At the DFT (r2SCAN) level, rhenium incorporated on the germanium sublattice (Re_Ge) in tetragonal GeSi3 [No. 115] (ordered alloy) (remark: may be far off, from a poor partition) shows a QTAIM charge of the Re atom with the defect in the 0 charge state of -1.10 e and a QTAIM charge of the Re atom with the defect in the -1 charge state of -1.32 e. At the r²SCAN+rVV10 level, rhenium incorporated on the indium sublattice (Re_In) in InAs (indium(III) arsenide) shows a QTAIM charge of the Re atom with the defect in the +2 charge state of 0.56 e, a QTAIM charge of the Re atom with the defect in the +1 charge state of 0.50 e and a QTAIM charge of the Re atom with the defect in the 0 charge state of 0.43 e.